When the (11-20) surface of In2GaAs2Sb (P3m1) (4.3 Å film) is calculated with DFT-PBEsol, the surface energy is 0.38 J m-2.